We ran r2SCAN-L on cubic Cr4NbTa11 (space group Pm-3m) and found that its density of states within about 0.4 eV of the Fermi level is 1.253 states/eV per atom.
We ran HSE on monoclinic AuAsTe (space group P2_1/c) and found that its density of states within about 0.4 eV of the Fermi level is 0.179 states/eV per atom.
We ran HSEsol on Fe substituting for Mn in a sheet of MnS2 (14.3% Fe) (remark: doubtful: the moment doesn't fit the electron count, so bands are partly filled on this k-mesh) and found that its calculated widest gap near the Fermi level is 0.686 eV, its calculated gap between filled and empty levels is 0.000 eV, its net spin moment of the cell is 19 μB and its largest spin moment on one atom is 3.414 μB.
We ran r2SCAN+SOC on Pt substituting for Cu (next to 2 Cu and 4 Zn) in Ba2Cu4Zn5 (space group C2/m) (8.33% Pt) and found that its density of states within about 0.4 eV of the Fermi level is 0.438 states/eV per atom.
When a (10-10) slab of rhombohedral ZnPt4Hf2Mg (space group R-3m) (6.5 Å thick film) is calculated with r²SCAN, the work function is 3.93 eV.
We ran AM05 on the (101) surface of Ag4Zn5Al (space group P4/mmm) (11.0 Å film) and found that its work function is 3.93 eV.
When monoclinic Ga3AlS4I4 (space group Cm) is calculated with rVV10, the volume is 29.6 Å³/atom.
We ran r²SCAN on a film with its surfaces parallel to the (10-10) planes of Nb2YB6 (~14 Å slab cut parallel to the {11-20} planes of the hexagonal parent structure) and found that its calculated band gap is 0.00 eV.